Computed values

compound; system; theory; remark; result
Si4O5N2/Si(001); "added B atom (bonded to 1 O at 1.37 Å and 2 N at 1.46 to 1.51 Å; 4.0 Å into the amorphous Si4O5N2 from the interface) at a Si dangling bond (backed by two N and one O) with B in place of the Si (charge 0; 4.0 Å into the amorphous Si4O5N2 from the interface) in a stack"; HSE06 ΔSCF; "atoms' shifts narrowly missed their lab check; one small model of the interface"; B 1s peak position in binding energy (zero at the Si VBM, one-point experimental calibration) 192.08 eV
Ge(100)-(2×1) with every dimer capped by one OH and one H, the OH groups aligned on one side of the row; "B atom (in BCl2; bonded to 2 Cl, and to O of the surface) of reacted BCl3 (split into BCl2HO (with OH from the slab, with no bond to the surface) and Cl (on Ge)), coverage 0.78 per nm²"; PBEsol ΔSCF on r2SCAN+rVV10 geometries; "its lab check passed, but had no case like this; other products may be lower; less sure, as electrons probably drifted into a level that the hole pulls down"; B 1s BE (vs. E_vac of the adsorbate-free surface, one-point calibration to experiment) 197.43 eV
Si(100)-(2×1) with every dimer capped by one NH2 and one H, the NH2 groups aligned on one side of the row; B atom (bonded to 3 F, and to N of the surface) of intact adsorbed BF3, coverage 0.85 per nm²; PBEsol ΔSCF on r2SCAN+rVV10 geometries; its lab check passed, but had no case like this; B 1s BE (vs. E_vac of the adsorbate-free surface, one-point calibration to experiment) 197.97 eV
bare β-Si3N4(0001); "B atom (in B2H5; bonded to 3 H and B, and to N of the surface; B-B 1.85 Å, B-surface N 1.59 Å) of reacted B2H6 (split into B2H5 (on N and Si) and H (on Si)), coverage 0.67 per nm²"; HSE06 ΔSCF on r2SCAN+rVV10 geometries; "its lab check passed, but had no case like this; the surface is metastable, as it has a lower form; other products may be lower"; B 1s BE (vs. E_vac of the adsorbate-free surface, one-point calibration to experiment) 195.47 eV